DFT results

| formula | symmetry | system | method | average nearest-neighbor distance ⟨dNN⟩ [Å] | slab thickness d between the centres of the outermost atoms [Å] | closest atom–atom distance [Å] |
|---|---|---|---|---|---|---|
| (110)-oriented orthorhombic MgLaNiAl surface | Cmc21, No. 36 | film thickness 11.9 Å | DFT-r2SCAN | 2.550 | 11.14 | 2.418 |